Simulation summary

NbMoS3Se in P3m1, +0.5% uniaxial strain along [1-100] by PBE+D3(BJ) -> computed band gap 0.00 eV